Calculated properties

compound, space group, case, method, remark, result
"hydroxylated monoclinic ZrO2(-111), with 4.5 bridging OH per nm²", -, "O atom (bonded to H and C, and to Zr of the surface; donating an H bond to O) of intact adsorbed MeOH, coverage 0.75 per nm²", HSE06 ΔSCF on r²SCAN+rVV10 geometries, "its lab check passed, but had no case like this; a bond of the surface opens", "EB(O 1s) (adsorbate-free surface E_vac = 0, calibrated to one experimental line) 537.34 eV; binding energy offset of the oxygen 1s photoemission peak from the substrate's own peak 2.71 eV"
isolated Kr⁰–Au⁰ atom pair, -, "lowest state found, referenced to the free atoms", scalar-relativistic PBE0, not checked against measurements, interatomic potential energy U(r) at r = 0.8 Å 627.2 eV; interatomic potential energy U(r) at r = 0.9 Å 385.7 eV; interatomic potential energy U(r) at r = 1 Å 239.9 eV; interatomic potential energy U(r) at r = 1.1 Å 151.6 eV; interatomic potential energy U(r) at r = 1.2 Å 97.39 eV; interatomic potential energy U(r) at r = 1.3 Å 63.32 eV
amorphous In-Ga-Zn oxide (In:Ga:Zn = 2:2:1), -, "O atom (bonded to 1 In and 2 Ga at 1.85 to 2.15 Å), defect-free, quenched sample 3", HSE06 on r²SCAN geometries, such values missed their lab check; a learned potential made the glass, ¹⁷O NMR quadrupolar coupling parameter C_Q 4.30 MHz
tetragonal Os₂Al₃, I4/mmm, 0.2 at% Os above stoichiometry, PBEsol + dilute-defect thermodynamics, the same calculation in r2SCAN missed its lab check on diffusion in compounds; uses lower magnetic states in which it wasn't relaxed, effective activation energy of Al vacancy diffusion along the c axis at 300 °C (formation + migration) 3.96 eV
third intermediate in the aqueous cleavage of the Si-O bond of SiF3-OSi(NH2)3 (a cluster model of silicon oxynitride) by F⁻, -, "3 further explicit waters, etchant at 1 mol/L, associative path; at this point: adduct", B3LYP-D4/C-PCM, -, length of the Si–O bond to the leaving group 1.780 Å
monoclinic IGZO (InGaZnO₄), P2/m, "N_{O}–Al_{Ga} pair, Ga and Zn ordered in rows, charge +2, C1 but nearly Cs symmetry, local vibrational mode: the 3rd highest of 4 found about its light atoms, shared by the defect's Al and N", DFT-r2SCAN, "its lab check passed, but had no case like this; the defect has a further local mode, which wasn't calculated", harmonic frequency ω 773 cm^-1; harmonic wavenumber after ¹⁴N → ¹⁵N isotopic substitution at the defect N atom 763 cm^-1
Mo/N-terminated β-Mo₂N(001) with adsorbed MoO₂N, -, -, RPBE//rev-vdW-DF2, the same calculation in rev-vdW-DF2 missed its lab check, formation energy w.r.t. Mo(s) + NH₃(g) + H₂O(g) + H₂(g) -0.97 eV
isolated Mn⁰–Fe⁰ atom pair, -, "lowest-energy state found, ratio of the interatomic potential to the unscreened nuclear repulsion", scalar-relativistic r²SCAN, not checked against measurements, φ(r = 0.2 Å) 0.252; φ(r = 0.25 Å) 0.191; φ(r = 0.3 Å) 0.147; φ(r = 0.35 Å) 0.116; φ(r = 0.4 Å) 0.0940; φ(r = 0.45 Å) 0.0754